Simulation summary

When an O atom (bonded to 1 In and 2 Ga; 3.35 Å from the defect) at interstitial H (charge +1; as a hydroxyl; nearest metals In at 2.6 Å, In at 2.6 Å, In at 2.6 Å, Zn at 2.7 Å and Zn at 3.0 Å) in InGaZnO4 quenched into the amorphous state at 3 K ps⁻¹ is calculated with r2SCAN (remark: such values missed their lab check; a learned potential made the glass), the ¹⁷O NMR quadrupolar coupling parameter C_Q is 5.37 MHz and the electric field gradient asymmetry parameter is 0.19.
We ran r2SCAN+rVV10 on tetragonal (P42/nmc) HfO2 with Be on 3.12% of the cation sites and compensating vacancies on 1.56% of the O sites (clamped to the polar phase's (001) plane at 0% biaxial strain, in its own lowest orientation, one quasi-random Hf31BeO63 cell) (remark: this method missed its lab check; the tetragonal cell is distorted, and is tetragonal only on average) and found that its energy difference from the polar Pca2_1 film, E − E_film(Pca2_1) is 35.1 meV per formula unit.
We ran ωB97M-V/C-PCM//B3LYP-D4 on the breaking of the silicon-silicon bond in SiH2(SiH3)-SiH3 (a molecular model of silicon) by HF under aqueous conditions (with 1 more explicit water and 1 M etchant, adduct-forming associative path) (remark: this method missed its lab check) and found that its ΔG‡(25 °C, largest rise from reactants or any earlier minimum) is 176.1 kJ/mol and its common logarithm of the transition-state theory (TST) rate per bond per second in 1 molar etchant at 25 °C is -18.1.
We ran PBEsol ΔSCF on r2SCAN+rVV10 geometries on an O atom (in C5H7O2, which has no bond to the surface; bonded to C; accepting 3 H bonds from N; one of 2 alike) of reacted acetylacetone (enol) (split into C5H7O2 (with no bond to the surface) and H (on N)) on GaN(10-10) fully covered with Ga-NH2 and N-H groups (one NH2 per top Ga, one H per top N) (adsorption density 1.01 nm⁻²) (remark: not checked against measurements; other products may be lower) and found that its core-level shift (CLS) of O 1s with respect to O bound to C in the free acetylacetone molecule is -2.34 eV.